Task: estimate the HSE06+D3 result for (SF₃)(BF₄) (trifluorosulfonium tetrafluoroborate) (space group #36).
Answer: energy of formation -2.30 eV per atom
Experimentally, (SF3)(BF4) (phase not stated) has a formation enthalpy of -2025 kJ/mol (298 K).

Task: estimate the r²SCAN+rVV10 result for K₂(NO₃)(N₃) (space group #31).
Answer: energy of formation -0.73 eV per atom

Task: estimate the r2SCAN meta-GGA result for Sr₄Re₆O₁₉ (space group #201).
Answer: energy of formation -2.18 eV per atom

Q: What does r2SCAN meta-GGA give for Sc₃ZrC₃O (space group #166)?
A: The energy of formation is -1.28 eV per atom.

Q: What does r²SCAN+rVV10 give for Rb₂MgBr₄ (space group #139)?
A: The energy of formation is -1.89 eV per atom.

Task: estimate the r²SCAN+U result for MnFeO₃ (space group #4).
Answer: energy of formation -1.80 eV per atom

Task: estimate the r2SCAN meta-GGA result for fcc gallium.
Answer: energy of formation 0.14 eV per atom

Task: estimate the r2SCAN meta-GGA result for Ba2Nb5V3O11N (space group Amm2).
Answer: energy of formation -2.55 eV per atom

Q: What does r²SCAN+rVV10 give for K₂NaInBi₂ (space group #72)?
A: The energy of formation is -0.52 eV per atom.

Task: estimate the r2SCAN meta-GGA result for Ti2InC (space group R-3m).
Answer: energy of formation -0.77 eV per atom

Task: estimate the r²SCAN+rVV10 result for ZnSiSe₃ (space group #122).
Answer: energy of formation -0.61 eV per atom

Task: estimate the vdW-DF-cx result for MgAs₂Te₂Se₂ (space group #166).
Answer: energy of formation -0.39 eV per atom

Q: What does r2SCAN meta-GGA give for PbSn₂O₆ (space group #14)?
A: The energy of formation is -1.55 eV per atom.

Task: estimate the r²SCAN+rVV10 result for ordered CdSe₀.₈S₀.₂ (space group #156).
Answer: energy of formation -0.73 eV per atom

Q: What does r2SCAN meta-GGA give for SrPb(BO₃)₂ (space group #148)?
A: The energy of formation is -2.34 eV per atom.

Task: estimate the r2SCAN meta-GGA result for Al₃CP₃ON₆ (space group #174).
Answer: energy of formation -1.06 eV per atom

Task: estimate the r²SCAN+rVV10 result for As2Se3 (space group R-3).
Answer: energy of formation -0.05 eV per atom
In the lab, As2Se3 (phase not stated) shows a formation enthalpy of -0.21249 eV/atom (single crystal, 298.15 K).

Q: What does r2SCAN meta-GGA give for ordered CsHg₀.₇₅Zn₀.₂₅In₀.₅Al₀.₅Te₃ (space group #15)?
A: The energy of formation is -0.75 eV per atom.

Task: estimate the r2SCAN meta-GGA result for Ir₅Sn₆Bi (space group #107).
Answer: energy of formation -0.21 eV per atom

Q: What does HSE06+D3 give for PtAl₂Te₄ (space group #87)?
A: The energy of formation is -0.43 eV per atom.

Task: estimate the r²SCAN+U+rVV10 result for Fe4Sb2O(CO2)2F20 (space group P1).
Answer: energy of formation -2.27 eV per atom

Task: estimate the r2SCAN meta-GGA result for ordered LiMg₀.₅Hg₀.₃₇₅Zn₀.₁₂₅P (space group #115).
Answer: energy of formation -0.65 eV per atom

Q: What does r2SCAN meta-GGA give for Sr₃Mg₂CdZn₃Sb₆ (space group #62)?
A: The energy of formation is -0.65 eV per atom.

Task: estimate the r²SCAN+rVV10 result for TlAlO₂ (space group #155).
Answer: energy of formation -2.36 eV per atom